Simulation summary

Crystal & Space group & System & Theory & Isotropic part of the ¹⁷O hyperfine tensor [MHz] & ¹⁷O dipolar hyperfine coupling T (A∥ = a$_{iso}$ + 2T) [MHz] & ¹⁷O quadrupolar coupling constant C$_Q$ [MHz] & Asymmetry parameter η & Site spin magnetisation (Voronoi-cell integration) [electrons] & N$_s$↑ − N$_s$↓ in the atom's PAW sphere [electrons] \\
\hline
monoclinic InGaZnO$_4$ & P2/m, monoclinic & N$_\text{O}$-Ga$_\text{Zn}$, Ga and Zn ordered in rows, charge +1, spin 1/2, on the O site with 2 Ga and 2 Zn at a mean 2.03 Å, about Cs symmetry, nucleus: O with 2 Ga at 1.91 Å and 1 Zn at 2.02 Å, 2.88 Å from the atom with the most spin & HSE06 & -9.94 & -3.71 & 4.23 & 0.50 & 0.019 & 0.001 \\